DFT-LDA gives Cd4MnPd5 (space group P4/mmm) (no spin) a density of states N(E) averaged over approximately E_F ± 0.4 eV of 0.682 states/eV per atom and a ΔE vs. FM start of 871.3 meV per Mn atom.

DFT (r2SCAN) gives Sr3Ca3Sn10 (space group C2) a density of states N(E) averaged over approximately E_F ± 0.4 eV of 0.372 states/eV per atom.

MS2 gives Hf2ZrNbO8 (space group C2/m) a density of states N(E) averaged over approximately E_F ± 0.4 eV of 0.440 states/eV per atom.

DFT (PBEsol) gives MoHfSi (space group Pnma) a density of states N(E) averaged over approximately E_F ± 0.4 eV of 0.451 states/eV per atom.